Relaxed structures from a DFT study of RuCp2 adsorbed on diamond(111), with one H on each top C atom

They can include metastable forms and reference structures, such as a clean host or a free molecule. Learned potentials proposed many of the starting structures, and made any amorphous part.

A slab (C106H42Ru), relaxed in r2SCAN+rVV10 with the first 48 atoms held:
149
Lattice="10.0616 0 0 -5.0308 8.7136 0 0 0 28" pbc="T T F"
H 1.258 0.726 5
H 3.773 0.726 5
H 6.288 0.726 5
H 8.804 0.726 5
H 0 2.905 5
H 2.515 2.905 5
H 5.031 2.905 5
H 7.546 2.905 5
H -1.258 5.083 5
H 1.258 5.083 5
H 3.773 5.083 5
H 6.288 5.083 5
H -2.515 7.261 5
H 0 7.261 5
H 2.515 7.261 5
H 5.031 7.261 5
C 1.258 0.726 6.101
C 3.773 0.726 6.101
C 6.288 0.726 6.101
C 8.804 0.726 6.101
C 0 2.905 6.101
C 2.515 2.905 6.101
C 5.031 2.905 6.101
C 7.546 2.905 6.101
C -1.258 5.083 6.101
C 1.258 5.083 6.101
C 3.773 5.083 6.101
C 6.288 5.083 6.101
C -2.515 7.261 6.101
C 0 7.261 6.101
C 2.515 7.261 6.101
C 5.031 7.261 6.101
C 0 0 6.615
C 2.515 0 6.615
C 5.031 0 6.615
C 7.546 0 6.615
C -1.258 2.178 6.615
C 1.258 2.178 6.615
C 3.773 2.178 6.615
C 6.288 2.178 6.615
C -2.515 4.357 6.615
C 0 4.357 6.615
C 2.515 4.357 6.615
C 5.031 4.357 6.615
C -3.773 6.535 6.615
C -1.258 6.535 6.615
C 1.258 6.535 6.615
C 3.773 6.535 6.615
C 0 0 8.156
C 2.515 0 8.155
C 5.031 0 8.155
C 7.546 0 8.155
C -1.258 2.178 8.155
C 1.258 2.178 8.155
C 3.773 2.178 8.155
C 6.288 2.178 8.155
C -2.515 4.357 8.155
C 0 4.357 8.155
C 2.515 4.357 8.156
C 5.031 4.357 8.155
C -3.773 6.535 8.155
C -1.258 6.535 8.155
C 1.258 6.535 8.155
C 3.773 6.535 8.155
C 0 1.452 8.668
C 2.515 1.452 8.667
C 5.031 1.452 8.668
C 7.546 1.452 8.668
C -1.258 3.631 8.668
C 1.258 3.631 8.668
C 3.773 3.631 8.668
C 6.288 3.631 8.668
C -2.515 5.809 8.668
C 0 5.809 8.667
C 2.515 5.809 8.668
C 5.031 5.809 8.668
C -3.773 7.987 8.668
C -1.258 7.987 8.666
C 1.258 7.987 8.668
C 3.773 7.987 8.668
C 0 1.452 10.216
C 2.515 1.452 10.214
C 5.031 1.452 10.216
C 7.546 1.452 10.215
C -1.257 3.631 10.215
C 1.258 3.631 10.215
C 3.773 3.631 10.216
C 6.288 3.631 10.215
C -2.515 5.809 10.215
C 0 5.809 10.214
C 2.516 5.809 10.216
C 5.031 5.809 10.215
C -3.773 7.987 10.216
C -1.258 7.987 10.212
C 1.258 7.987 10.215
C 3.773 7.987 10.215
C 1.258 0.726 10.702
C 3.772 0.726 10.7
C 6.289 0.726 10.702
C 8.804 0.726 10.703
C 0 2.904 10.703
C 2.515 2.904 10.703
C 5.031 2.904 10.703
C 7.546 2.905 10.702
C -1.257 5.083 10.701
C 1.258 5.083 10.702
C 3.773 5.083 10.703
C 6.288 5.083 10.702
C -2.514 7.261 10.702
C -0.001 7.262 10.701
C 2.515 7.261 10.703
C 5.031 7.261 10.703
H 1.259 0.729 11.807
H 3.765 0.723 11.804
H 6.294 0.726 11.806
H 8.803 0.726 11.807
H 0 2.905 11.807
H 2.515 2.904 11.807
H 5.031 2.905 11.808
H 7.546 2.904 11.807
H -1.249 5.085 11.805
H 1.256 5.081 11.806
H 3.774 5.084 11.808
H 6.284 5.084 11.806
H -2.503 7.261 11.805
H -0.01 7.261 11.804
H 2.517 7.263 11.807
H 5.028 7.259 11.807
H 4.921 0.394 13.681
H -2.381 5.228 13.72
H 1.013 6.651 13.781
H -3.508 7.686 13.787
C -2.615 5.797 14.607
C -3.21 7.096 14.642
C 0.724 7.254 14.627
C 0.131 8.554 14.575
Ru -1.24 7.184 15.579
C 4.951 0.284 15.916
C -2.394 5.376 15.954
C 0.878 6.896 16.001
C -3.356 7.478 16.01
H 4.526 1.232 16.21
H -1.964 4.436 16.262
H 1.3 5.974 16.372
H -3.779 8.405 16.367
C -2.852 6.416 16.821
C 0.382 7.973 16.798
H -2.827 6.398 17.9
H 0.361 8.008 17.876

A slab (C106H42Ru), relaxed in r2SCAN+rVV10 with the first 48 atoms held:
149
Lattice="10.0616 0 0 -5.0308 8.7136 0 0 0 28" pbc="T T F"
H 1.258 0.726 5
H 3.773 0.726 5
H 6.288 0.726 5
H 8.804 0.726 5
H 0 2.905 5
H 2.515 2.905 5
H 5.031 2.905 5
H 7.546 2.905 5
H -1.258 5.083 5
H 1.258 5.083 5
H 3.773 5.083 5
H 6.288 5.083 5
H -2.515 7.261 5
H 0 7.261 5
H 2.515 7.261 5
H 5.031 7.261 5
C 1.258 0.726 6.101
C 3.773 0.726 6.101
C 6.288 0.726 6.101
C 8.804 0.726 6.101
C 0 2.905 6.101
C 2.515 2.905 6.101
C 5.031 2.905 6.101
C 7.546 2.905 6.101
C -1.258 5.083 6.101
C 1.258 5.083 6.101
C 3.773 5.083 6.101
C 6.288 5.083 6.101
C -2.515 7.261 6.101
C 0 7.261 6.101
C 2.515 7.261 6.101
C 5.031 7.261 6.101
C 0 0 6.615
C 2.515 0 6.615
C 5.031 0 6.615
C 7.546 0 6.615
C -1.258 2.178 6.615
C 1.258 2.178 6.615
C 3.773 2.178 6.615
C 6.288 2.178 6.615
C -2.515 4.357 6.615
C 0 4.357 6.615
C 2.515 4.357 6.615
C 5.031 4.357 6.615
C -3.773 6.535 6.615
C -1.258 6.535 6.615
C 1.258 6.535 6.615
C 3.773 6.535 6.615
C 0 0 8.155
C 2.515 0 8.155
C 5.031 0 8.155
C 7.546 0 8.155
C -1.258 2.178 8.155
C 1.258 2.178 8.155
C 3.773 2.178 8.155
C 6.288 2.178 8.155
C -2.515 4.357 8.155
C 0 4.357 8.155
C 2.515 4.357 8.155
C 5.031 4.357 8.155
C -3.773 6.535 8.155
C -1.258 6.535 8.155
C 1.258 6.535 8.155
C 3.773 6.535 8.155
C 0 1.452 8.668
C 2.515 1.452 8.668
C 5.031 1.452 8.667
C 7.546 1.452 8.667
C -1.258 3.631 8.667
C 1.258 3.631 8.667
C 3.773 3.631 8.667
C 6.288 3.631 8.666
C -2.515 5.809 8.667
C 0 5.809 8.667
C 2.516 5.809 8.667
C 5.031 5.809 8.667
C -3.773 7.987 8.667
C -1.257 7.987 8.667
C 1.258 7.987 8.667
C 3.773 7.987 8.667
C 0 1.452 10.215
C 2.515 1.452 10.215
C 5.031 1.452 10.215
C 7.546 1.452 10.214
C -1.258 3.631 10.215
C 1.258 3.631 10.215
C 3.773 3.631 10.215
C 6.288 3.631 10.212
C -2.515 5.809 10.214
C 0 5.809 10.213
C 2.516 5.809 10.214
C 5.031 5.809 10.215
C -3.773 7.988 10.214
C -1.257 7.987 10.214
C 1.258 7.987 10.214
C 3.773 7.988 10.215
C 1.258 0.726 10.703
C 3.773 0.726 10.702
C 6.288 0.726 10.701
C 8.804 0.727 10.703
C 0 2.904 10.703
C 2.515 2.905 10.703
C 5.031 2.905 10.701
C 7.545 2.904 10.698
C -1.258 5.083 10.704
C 1.258 5.084 10.699
C 3.773 5.083 10.702
C 6.289 5.082 10.7
C -2.515 7.261 10.7
C 0.001 7.261 10.7
C 2.516 7.261 10.702
C 5.031 7.261 10.702
H 1.258 0.725 11.808
H 3.772 0.727 11.806
H 6.289 0.726 11.806
H 8.805 0.728 11.807
H 0.001 2.902 11.806
H 2.514 2.904 11.807
H 5.032 2.906 11.806
H 7.537 2.905 11.801
H -1.259 5.087 11.809
H 1.259 5.089 11.802
H 3.773 5.083 11.807
H 6.292 5.075 11.804
H -2.516 7.261 11.802
H 0.006 7.255 11.805
H 2.515 7.261 11.806
H 5.03 7.263 11.807
H -1.695 3.147 13.691
H -3.521 6.36 13.703
H -1.151 7.656 13.704
H 0.665 4.452 13.765
C -1.173 3.465 14.581
C 0.077 4.155 14.62
C -2.956 6.652 14.574
C -1.702 7.338 14.575
Ru -1.455 5.401 15.551
C -1.607 3.259 15.926
C -3.338 6.429 15.932
C -1.311 7.539 15.934
C 0.416 4.376 15.989
H 7.546 2.763 16.23
H 5.822 5.938 16.263
H -0.411 8.033 16.268
H 1.305 4.871 16.35
C -0.624 3.823 16.797
C -2.322 6.978 16.773
H -0.66 3.826 17.875
H -2.321 6.973 17.852

A slab (C106H42Ru), relaxed in r2SCAN+rVV10 with the first 48 atoms held:
149
Lattice="10.0616 0 0 -5.0308 8.7136 0 0 0 28" pbc="T T F"
H 1.258 0.726 5
H 3.773 0.726 5
H 6.288 0.726 5
H 8.804 0.726 5
H 0 2.905 5
H 2.515 2.905 5
H 5.031 2.905 5
H 7.546 2.905 5
H -1.258 5.083 5
H 1.258 5.083 5
H 3.773 5.083 5
H 6.288 5.083 5
H -2.515 7.261 5
H 0 7.261 5
H 2.515 7.261 5
H 5.031 7.261 5
C 1.258 0.726 6.101
C 3.773 0.726 6.101
C 6.288 0.726 6.101
C 8.804 0.726 6.101
C 0 2.905 6.101
C 2.515 2.905 6.101
C 5.031 2.905 6.101
C 7.546 2.905 6.101
C -1.258 5.083 6.101
C 1.258 5.083 6.101
C 3.773 5.083 6.101
C 6.288 5.083 6.101
C -2.515 7.261 6.101
C 0 7.261 6.101
C 2.515 7.261 6.101
C 5.031 7.261 6.101
C 0 0 6.615
C 2.515 0 6.615
C 5.031 0 6.615
C 7.546 0 6.615
C -1.258 2.178 6.615
C 1.258 2.178 6.615
C 3.773 2.178 6.615
C 6.288 2.178 6.615
C -2.515 4.357 6.615
C 0 4.357 6.615
C 2.515 4.357 6.615
C 5.031 4.357 6.615
C -3.773 6.535 6.615
C -1.258 6.535 6.615
C 1.258 6.535 6.615
C 3.773 6.535 6.615
C 0 0 8.155
C 2.515 0 8.155
C 5.031 0 8.155
C 7.546 0 8.156
C -1.258 2.178 8.155
C 1.258 2.178 8.155
C 3.773 2.178 8.155
C 6.288 2.178 8.155
C -2.515 4.357 8.155
C 0 4.357 8.155
C 2.515 4.357 8.155
C 5.031 4.357 8.155
C -3.773 6.535 8.155
C -1.258 6.535 8.156
C 1.258 6.535 8.156
C 3.773 6.535 8.156
C 0 1.452 8.668
C 2.515 1.452 8.668
C 5.031 1.452 8.668
C 7.546 1.452 8.668
C -1.258 3.631 8.668
C 1.258 3.631 8.668
C 3.773 3.631 8.668
C 6.289 3.631 8.668
C -2.515 5.809 8.668
C 0 5.809 8.668
C 2.515 5.809 8.668
C 5.031 5.809 8.668
C -3.773 7.987 8.668
C -1.258 7.987 8.668
C 1.258 7.987 8.668
C 3.773 7.987 8.668
C 0 1.452 10.215
C 2.515 1.453 10.214
C 5.03 1.452 10.215
C 7.546 1.452 10.216
C -1.257 3.63 10.215
C 1.258 3.63 10.214
C 3.772 3.63 10.214
C 6.288 3.631 10.216
C -2.516 5.809 10.216
C 0 5.809 10.216
C 2.515 5.809 10.215
C 5.03 5.809 10.216
C -3.773 7.988 10.215
C -1.258 7.988 10.215
C 1.258 7.987 10.216
C 3.773 7.987 10.216
C 1.258 0.726 10.702
C 3.773 0.726 10.702
C 6.288 0.726 10.702
C 8.804 0.726 10.702
C 0 2.905 10.702
C 2.515 2.904 10.703
C 5.03 2.905 10.702
C 7.546 2.905 10.702
C -1.257 5.083 10.702
C 1.258 5.082 10.702
C 3.773 5.082 10.702
C 6.288 5.083 10.702
C -2.515 7.262 10.702
C 0 7.261 10.702
C 2.515 7.261 10.702
C 5.031 7.261 10.702
H 1.259 0.729 11.805
H 3.772 0.729 11.805
H 6.287 0.727 11.807
H 8.805 0.727 11.807
H 0.004 2.906 11.806
H 2.515 2.904 11.804
H 5.027 2.905 11.806
H 7.546 2.905 11.807
H -1.257 5.082 11.808
H 1.26 5.079 11.806
H 3.771 5.079 11.806
H 6.287 5.082 11.807
H -2.516 7.263 11.807
H -0.001 7.262 11.807
H 2.515 7.26 11.807
H 5.031 7.262 11.807
H 2.537 0.405 14.316
C 2.506 1.483 14.366
H 0.31 1.927 14.361
H 4.674 2.049 14.388
C 1.327 2.289 14.39
C 3.639 2.354 14.404
C 1.73 3.66 14.443
C 3.159 3.7 14.452
H 1.071 4.514 14.463
H 3.769 4.59 14.481
Ru 2.463 2.63 16.216
H 2.578 0.274 17.941
C 2.519 1.35 17.977
H 0.313 1.737 17.985
H 4.67 1.973 18.016
C 1.32 2.126 18
C 3.628 2.25 18.017
C 1.687 3.505 18.053
C 3.113 3.582 18.064
H 1.006 4.342 18.085
H 3.699 4.487 18.105
